HISS + transition-state theory with r2SCAN prefactors run on O vacancy in amorphous In–Zn–O with a cation ratio In:Zn of 2:1, 168-atom cell, configuration 2 (remark: a learned potential made the glass; not checked against measurements) finished: log₁₀(D₀ / cm² s⁻¹) for charge state +2, 100–400 °C = 0.0
HISS + transition-state theory with r2SCAN prefactors run on vacant O site in amorphous In–Ga–Zn oxide (In:Ga:Zn = 3:1:2), 168-atom cell, configuration 6 (remark: a learned potential made the glass; not checked against measurements; corrected for the glass's own relaxation; a lower path may be missing) finished: log₁₀(D₀ / cm² s⁻¹) for charge state +2, 100–400 °C = -1.0
r2SCAN + transition-state theory run on vacant O site in amorphous In–Ga–Zn oxide (In:Ga:Zn = 3:1:1), 168-atom cell, configuration 1 (remark: a learned potential made the glass; not checked against measurements) finished: log₁₀(D₀ / cm² s⁻¹) for charge state +2, 100–400 °C = -0.9